Calculations on the band of the rock of CH3 bonded to C (mixed with the rock of CH2 bonded to C and N; the lower in wavenumber of 2 such; 2 modes per cell) at the reacting site after the step N-H* + Hf(NEtMe)4 → N-Hf(NEtMe)3* + HNEtMe on 2×1-reconstructed (100) face of silicon with each row consisting of identically oriented NH2–Si–Si–H dimers (1.2 nm² cell) with r2SCAN+rVV10 (remark: not checked against measurements; the product may have lower forms) yield a surface-normal component of the infrared intensity per cell of 1.6 km/mol. Calculations on the band of the antisymmetric deformation of CH3 bonded to C (2 modes per cell) at the reacting site after the step O-H* + SiMe3(OEt) → O-SiMe2(OEt)* + CH4 on α-cristobalite SiO2(101) surface with 4.9 single silanol groups per nm² (1.6 nm² cell) with rev-vdW-DF2 (remark: not checked against measurements; the product may have lower forms) yield a surface-normal component of the infrared intensity per cell of 2.5 km/mol.